{"formula": "GeSi13", "sg": "Cm", "case": "As_Si (site 7 of 7), sublattice concentration 1/65", "xc": "OFR2", "remark": "doubtful: it includes the strain energy of another functional's geometry", "substitution energy [eV]": 0.50}
{"formula": "Cr3Ni", "sg": "Pm-3n", "case": "Au_Ni, sublattice concentration 1/8", "xc": "r2SCAN meta-GGA", "substitution energy [eV]": 1.13}
{"formula": "rhombohedral LaGaO3", "sg": "R-3c", "case": "Te substituting for Ga, 1 in 6", "xc": "DFT (PBEsol)", "remark": "doubtful: two programs disagree under PBEsol", "substitution energy [eV]": 5.08}
{"formula": "MgGeP2", "sg": "I-42d", "case": "Hf substituting for Mg, 1 in 8", "xc": "PET-OMat-S (machine-learned potential)", "substitution energy [eV]": 0.92}
{"formula": "Cd3Hg2ZnTe6", "sg": "P1", "case": "P substituting for Te (site 6 of 6), 1 in 18", "xc": "r2SCAN+rVV10", "remark": "doubtful", "substitution energy [eV]": 1.36}
{"formula": "InAl7N8", "sg": "Pm", "case": "P substituting for N (site 2 of 8), 1 in 16", "xc": "MACE-MPA-0 (machine-learned potential)", "substitution energy [eV]": 2.62}
{"formula": "Hf3Si2", "sg": "P4/mbm", "case": "Pb_Si, sublattice concentration 1/12", "xc": "HSE06 hybrid DFT", "substitution energy [eV]": 2.62}
{"formula": "M'-type yttrium tantalate", "case": "Sb_Ta, sublattice concentration 1/4", "xc": "optB86b-vdW", "remark": "doubtful: it includes the strain energy of another functional's geometry", "substitution energy [eV]": 5.41}
{"formula": "InPd2S3", "sg": "P-3m1", "case": "Sn_In, sublattice concentration 1/6", "xc": "rMS-RPBEl", "remark": "doubtful: it includes the strain energy of another functional's geometry", "substitution energy [eV]": 0.32}
{"formula": "cubic BaNbO3", "case": "Na_Nb, sublattice concentration 1/8", "xc": "r2SCAN meta-GGA", "remark": "doubtful", "substitution energy [eV]": 0.25}
{"formula": "antiperovskite Ba3SnO", "sg": "Pm-3m", "case": "N substituting for O, 1 in 8", "xc": "r2SCAN+rVV10", "remark": "doubtful", "substitution energy [eV]": 4.10}
{"formula": "TaW7", "sg": "P4/mmm", "case": "Nb substituting for Ta, 1 in 4", "xc": "r2SCAN+rVV10", "substitution energy [eV]": 0.15}
{"formula": "TlPbBr3", "sg": "Cmcm", "case": "Cl substituting for Br (2-fold site), 1 in 18", "xc": "BLYP", "remark": "doubtful: it includes the strain energy of another functional's geometry", "substitution energy [eV]": -0.29}
{"formula": "ScCuGa2", "sg": "P4/mmm", "case": "W substituting for Sc, 1 in 8", "xc": "DFT (PBEsol)", "substitution energy [eV]": 1.65}
{"formula": "zircon scandium vanadate", "case": "S_O, sublattice concentration 1/24", "xc": "r2SCAN+rVV10", "substitution energy [eV]": 4.09}
{"formula": "ordered Sn1.5Si2.5GeC3", "sg": "P1", "case": "P_C (site 4 of 6), sublattice concentration 1/12", "xc": "r2SCAN meta-GGA", "remark": "doubtful: it includes the strain energy of another functional's geometry", "substitution energy [eV]": 0.55}
{"formula": "open-framework silicon (Si24)", "sg": "Cmcm", "case": "F_Si (site 2 of 3), sublattice concentration 1/36", "xc": "HSE06 hybrid DFT", "remark": "doubtful: it includes the strain energy of another functional's geometry", "substitution energy [eV]": -0.68}
{"formula": "Ge3Ir2Ti3", "sg": "P-62m", "case": "Al_Ge, sublattice concentration 1/9", "xc": "DFT (PBEsol)", "substitution energy [eV]": 0.09}
{"formula": "Zr2PdAl3", "sg": "R-3m", "case": "V substituting for Zr, 1 in 8", "xc": "r2SCAN meta-GGA", "substitution energy [eV]": 0.64}
{"formula": "karrooite (magnesium dititanate)", "case": "Sb_Ti, sublattice concentration 1/12", "xc": "DFT (PBEsol)", "substitution energy [eV]": 6.36}
{"formula": "Au2Ga2Y", "sg": "I4/mmm", "case": "Li_Ga, sublattice concentration 1/10", "xc": "HSE06 hybrid DFT", "remark": "doubtful: it includes the strain energy of another functional's geometry", "substitution energy [eV]": -0.14}
{"formula": "AgAu7In2Sb2", "sg": "C2/m", "case": "Bi_Sb, sublattice concentration 1/4", "xc": "vdW-DF-cx", "remark": "doubtful: it includes the strain energy of another functional's geometry", "substitution energy [eV]": 0.11}
{"formula": "Sn2Ge2S3Se5", "sg": "P3m1", "case": "Bi substituting for Sn (next to 6 Se), 1 in 6", "xc": "SevenNet-l3i5+D3(BJ) (machine-learned potential)", "substitution energy [eV]": 0.72}
{"formula": "Co4Mn3Pt", "sg": "P-4m2", "case": "Pd_Co (site 3 of 3), sublattice concentration 1/16", "xc": "PET-OMat-S (machine-learned potential)", "substitution energy [eV]": 0.07}
{"formula": "HMnCl3", "case": "In substituting for Mn in a sheet, 1 in 6", "xc": "r2SCAN+rVV10", "remark": "not the ground state", "substitution energy [eV]": 1.96}
{"formula": "CdCu2S3SeSn", "sg": "Cm", "case": "Al_Sn, sublattice concentration 1/4", "xc": "HSE06 hybrid DFT", "substitution energy [eV]": -1.05}
{"formula": "α-PbO2-type tin dioxide", "sg": "Pbcn", "case": "Lu_Sn, sublattice concentration 1/8", "xc": "PBEsol+D3(BJ)", "remark": "doubtful: it includes the strain energy of another functional's geometry", "substitution energy [eV]": -3.05}
{"formula": "AuNb7", "sg": "P4/mmm", "case": "Ti_Nb (site 3 of 3), sublattice concentration 1/28", "xc": "SOGGA", "substitution energy [eV]": -0.23}
{"formula": "Ag2AuSn", "sg": "P4/mmm", "case": "In_Sn, sublattice concentration 1/8", "xc": "r2SCAN meta-GGA", "substitution energy [eV]": -0.38}
{"formula": "laitakarite (Bi4Se3)", "sg": "R-3m", "case": "Si substituting for Bi (3-fold site), 1 in 16", "xc": "HSE06 hybrid DFT", "remark": "doubtful: it includes the strain energy of another functional's geometry", "substitution energy [eV]": 1.37}
{"formula": "HfZr3S7Se", "sg": "P3m1", "case": "Sc substituting for Zr (site 1 of 3), 1 in 9", "xc": "r2SCAN+D3(BJ)", "substitution energy [eV]": 0.74}
{"formula": "La3BiSe2", "sg": "P-3m1", "case": "I substituting for Se, 1 in 8", "xc": "WC", "remark": "doubtful: it includes the strain energy of another functional's geometry", "substitution energy [eV]": 1.39}